Computed values

[optB88-vdW] tetragonal BaCuO2 in No. 123, Se_O defect, 1-in-16 replacement: DOS near EF (about ±0.4 eV) = 0.312 states/eV per atom
[DFT-PBEsol] FeCo5Zn2 in I4/mmm, (100) surface, 5.9 Å film: work function φ = 4.93 eV
[DFT-PBEsol] rhombohedral Sr3Rh2Zn in No. 167, Ba_Sr defect, 1-in-12 replacement: DOS near EF (about ±0.4 eV) = 0.449 states/eV per atom
[DFT-PBEsol] tetragonal Mn2Pt9Sn in No. 123, Va_Pt^{0} defect (site 4 of 4), 24-atom supercell, referenced to the pure elements: defect formation enthalpy ΔHf = 1.14 eV